Calculated properties

Within PBE, Heusler FeCo2Si (remark: doubtful) is found to have a density of states within about 0.2 eV of the Fermi level of 0.770 states/eV per atom and a spin polarisation near the Fermi level of -52.07 %.
AlCuPt2 (No. 123) (+3% uniaxial deformation along [110], cell otherwise fixed) was studied in WC, where its density of states within about 0.2 eV of the Fermi level equals 0.183 states/eV per atom and its mean Fermi velocity equals 6.103 10⁵ m/s.
Within PBEsol, tetragonal BaFe2As2 (I4/mmm) (+1.6% uniaxial strain along [001]) is found to have a density of states within about 0.2 eV of the Fermi level of 0.668 states/eV per atom, an energy relative to the unstrained cell of 0.920 meV/atom and a uniaxial stress, positive in tension of 0.861 GPa.
Within PBE+D3, SrGe2Si2 (No. 164) is found to have a density of states within about 0.2 eV of the Fermi level of 0.233 states/eV per atom.